We ran RPBE on rescaled r²SCAN geometries on interstitial N paired with Cl substituting for Cu in cubic Cu [Fm-3m] (pair at 3.25 Å in a cell of 108 lattice sites, no bridging host atoms, 6 Cu in the first shell of N) (remark: not checked against measurements) and found that its binding energy (positive for attraction) is 0.262 eV.